Li2Sn(OH)6·2H2O [P21/c] | DFT-r2SCAN | zz component of the Li electric-field-gradient tensor in its principal axis system 0.075 ×10²¹ V/m² | electric field gradient asymmetry η at the lithium nucleus 0.94 | absolute value of the nuclear quadrupole coupling constant of lithium 0.072 MHz | highest NQR transition frequency for Li 0.041 MHz | zz component of the Sn electric-field-gradient tensor in its principal axis system 3.53 ×10²¹ V/m² | electric field gradient asymmetry η at the tin nucleus 0.55
ULa3Rb3S8 [R-3m] | r2SCAN+rVV10 | absolute value of the nuclear quadrupole coupling constant of lanthanum 41.8 MHz | highest NQR transition frequency for La 8.90 MHz
BaSnAs2O8 [C2/m] | DFT-r2SCAN | stiffness matrix element C44 38.9 GPa | stiffness matrix element C55 35.1 GPa | stiffness matrix element C66 33.3 GPa | stiffness matrix element C15 -15.7 GPa | stiffness matrix element C25 -14.8 GPa | stiffness matrix element C35 -17.0 GPa
VBeRbSe3 [Cmcm] | DFT-HSE06 | theoretical band-gap energy 1.2 eV